Computed values

BLYP predicts that B4NP3 [R3m] has a hole effective mass mh* harmonically averaged over directions of 0.342 m_e.
PET-OMat-S (machine-learned potential) gives Mn3GaN [Pm-3m] a vL (polycrystal) of 5.688 km/s, a transverse elastic wave velocity in the polycrystal of 3.055 km/s and a Debye characteristic temperature from elastic data of 459.7 K.
DFT-PBE gives TiTaMo6 [P4/mmm] (under 1.5 GPa pressure) a V/N of 16 Å³ per atom.
PET-OMat-S+D3(BJ) (machine-learned potential) gives Ga4TeSe3 [P3m1] ((0001) biaxial strain, ε = +0.5%) a V/N of 26 Å³ per atom.
DFT-PBEsol predicts that an isolated sheet of HfSe2 has an electron affinity (EA) of 5.0 eV.
In experiments on GaAs (F-43m), the shear modulus is 46.6 GPa, the Young's modulus is 120 GPa (zincblende), the C11 is 119.04 GPa (β-ZnS type, single crystal, 298 K), the C12 is 53.2 GPa (zincblende, single crystal, pure) and the C44 is 60.4 GPa. DFT-PBEsol gives zinc-blende GaAs [F-43m] a Voigt–Reuss–Hill shear modulus of 42.90 GPa, a polycrystalline Young's modulus (Hill) of 106.5 GPa, an elastic stiffness coefficient c11 of 108.4 GPa, an elastic stiffness coefficient c12 of 48.50 GPa and an elastic stiffness coefficient c44 of 54.59 GPa.
PW91 predicts that MgLa2TiO6 [P4/mmm] (remark: doubtful: it includes the strain energy of another functional's geometry) has a formation energy per atom of -3.3 eV atom⁻¹.
DFT-PBEsol gives GaAl2PAs2 [P3m1] ((0001) biaxial strain, ε = +1%) a V/N of 22 Å³ per atom.